First-principles data

With r2SCAN on HSE06 geometries, we obtain for carbon at an interstitial site (C_i) in monoclinic hafnium oxide (charge +3, spin 1/2, about C1 symmetry, nucleus: Hf with 7 O at 2.01 to 2.33 Å, 4.52 Å from the atom with the most spin) (remark: this charge is never the stable one; the isotropic part lacks core polarization) an isotropic component of the ¹⁷⁷Hf hyperfine tensor of 13.0 MHz and an axial part (A∥ − A_iso)/2 of the ¹⁷⁷Hf hyperfine tensor of 0.95 MHz.